Crystal  Case  Functional  Remark  E_B(Si 2p, with defect) − E_B(Si 2p, same atom without defect) [eV]
Si3N4/GaN stack with interfaces on the polar GaN faces  Si atom (bonded to 3 N at 1.74 to 1.79 Å and 1 Si at 2.29 Å; 1.5 Å from the defect's centre; 3.4 Å into the amorphous Si3N4 from the interface at the Ga face (0001) of GaN) at an N vacancy (charge +1; 3.7 Å into the amorphous Si3N4 from the interface at the Ga face (0001) of GaN) in a stack  r2SCAN ΔSCF on HSE06 geometries  atoms' shifts narrowly missed their lab check; one small model of the interface; includes a wider rearrangement of the stack; the frozen core made Si's shifts 12% too large in test molecules  -0.36